First-principles data

According to DFT-HSE06, ordered Hg0.25Zn0.75S in P3m1 (-2% biaxial strain in the (0001) plane) has a calculated smallest direct gap of 1.804 eV and a hole mass (harmonic mean over directions) of 0.545 m_e.